Formula  Space group  Theory  Average volume per atom [Å³/atom]
cubic ordered ZnTe0.25Se0.75  No. 215  MACE-MPA-0 (machine-learned potential)  25.3
HfSi2N4  R3m  GFN1-xTB (tight binding)  10.1